We ran DFT (r2SCAN) on melilite-type Y₂Be₂GeO₇ and found that its average net Bader charge per Y atom is 2.29 e, its average net Bader charge per Be atom is 1.75 e, its average net Bader charge per Ge atom is 2.49 e and its average net Bader charge per O atom is -1.51 e.

When K₂BeCl₄ (P2₁/m) is calculated with r²SCAN+rVV10, the average net Bader charge per K atom is 0.87 e, the average net Bader charge per Be atom is 1.72 e and the average net Bader charge per Cl atom is -0.86 e.

We ran DFT (r2SCAN) on Ti₃Pd₅ (P4/mmm) and found that its average net Bader charge per Ti atom is 1.53 e and its average net Bader charge per Pd atom is -0.92 e.

We ran r²SCAN+rVV10 on Ba₃ScP₃ (P2₁/c) and found that its average net Bader charge per Ba atom is 1.33 e, its average net Bader charge per Sc atom is 1.62 e and its average net Bader charge per P atom is -1.88 e.

When SrCaBi₂ (P4/mmm) is calculated with r²SCAN+rVV10, the average net Bader charge per Sr atom is 1.34 e, the average net Bader charge per Ca atom is 1.38 e and the average net Bader charge per Bi atom is -1.36 e.

When Ti₅WRh₄ (P4/mmm) is calculated with DFT (r2SCAN), the average net Bader charge per Ti atom is 1.39 e, the average net Bader charge per W atom is -1.22 e and the average net Bader charge per Rh atom is -1.44 e.

When NbWMo₂ (P4/mmm) is calculated with DFT (r2SCAN), the average net Bader charge per Nb atom is 0.64 e, the average net Bader charge per W atom is -0.12 e and the average net Bader charge per Mo atom is -0.26 e.

We ran DFT (r2SCAN) on Ta₄Mo (I4/mmm) and found that its average net Bader charge per Ta atom is 0.15 e and its average net Bader charge per Mo atom is -0.58 e.